Computed values

According to scalar-relativistic CCSD(T), an isolated neutral Co–Hf atom pair (lowest-energy state found, with respect to the isolated atoms) (remark: not checked against measurements; lacks spin-orbit coupling, which matters here; less sure, as one determinant describes the pair poorly) has an interatomic potential at 1 Å of 121.5 eV, an interatomic potential at 1.1 Å of 70.40 eV, an interatomic potential at 1.2 Å of 40.00 eV, an interatomic potential at 1.8 Å of -1.704 eV and an interatomic potential at 2 Å of -2.551 eV. According to scalar-relativistic PBE0, an isolated neutral Be–Sc atom pair (lowest-energy state found, with respect to the isolated atoms) (remark: not checked against measurements) has an interatomic potential at 2.2 Å of -0.289 eV. At the scalar-relativistic PBE0 level, an isolated neutral N–Bi atom pair (lowest-energy state found, with respect to the isolated atoms) (remark: not checked against measurements; lacks spin-orbit coupling, which matters here) shows an interatomic potential at 1.4 Å of 7.833 eV, an interatomic potential at 1.5 Å of 2.840 eV, an interatomic potential at 1.6 Å of -0.101 eV, an interatomic potential at 1.8 Å of -2.398 eV and an interatomic potential at 2 Å of -2.516 eV. At the scalar-relativistic CCSD(T) level, an isolated neutral Ga–Mo atom pair (lowest-energy state found, with respect to the isolated atoms) (remark: not checked against measurements) shows an interatomic potential at 1 Å of 142.6 eV, an interatomic potential at 1.1 Å of 92.27 eV, an interatomic potential at 1.2 Å of 60.09 eV, an interatomic potential at 1.3 Å of 39.38 eV, an interatomic potential at 1.4 Å of 25.36 eV and an interatomic potential at 1.5 Å of 16.20 eV. According to scalar-relativistic MP2, an isolated pair of neutral Sc and Nb atoms (lowest electronic state found, relative to the separate atoms) (remark: not checked against measurements) has an interatomic potential at 0.9 Å of 185.3 eV, an interatomic potential at 1 Å of 115.8 eV, an interatomic potential at 1.1 Å of 72.22 eV, an interatomic potential at 1.2 Å of 44.47 eV, an interatomic potential at 1.3 Å of 26.39 eV and an interatomic potential at 1.8 Å of -1.136 eV. At the scalar-relativistic MP2 level, an isolated neutral He–Si atom pair (lowest-energy state found, with respect to the isolated atoms) (remark: not checked against measurements) shows an interatomic potential at 0.05 Å of 5836.1 eV, an interatomic potential at 0.07 Å of 3752.2 eV, an interatomic potential at 0.1 Å of 2258.1 eV, an interatomic potential at 0.125 Å of 1595.7 eV, an interatomic potential at 0.15 Å of 1177.9 eV and an interatomic potential at 0.2 Å of 705.7 eV. At the scalar-relativistic ωB97M-V level, an isolated neutral Sc–Ir atom pair (lowest-energy state found, with respect to the isolated atoms) (remark: not checked against measurements) shows an interatomic potential at 0.3 Å of 9129.4 eV, an interatomic potential at 0.35 Å of 6113.1 eV, an interatomic potential at 0.4 Å of 4194.0 eV, an interatomic potential at 0.45 Å of 2944.5 eV, an interatomic potential at 0.5 Å of 2121.5 eV and an interatomic potential at 0.6 Å of 1172.3 eV. According to scalar-relativistic CCSD(T), an isolated neutral Xe–Bi atom pair (lowest-energy state found, with respect to the isolated atoms) (remark: not checked against measurements; lacks spin-orbit coupling, which matters here) has an interatomic potential at 2 Å of 11.74 eV, an interatomic potential at 2.2 Å of 6.274 eV, an interatomic potential at 2.4 Å of 3.554 eV, an interatomic potential at 2.6 Å of 2.249 eV, an interatomic potential at 2.8 Å of 1.653 eV and an interatomic potential at 3 Å of 0.940 eV.